Formula	Space group	Theory	Lowest optical phonon at the zone centre (negative if imaginary) [cm⁻¹]
tetragonal Tl2MnF4	I4/mmm, tetragonal	WC	-29.95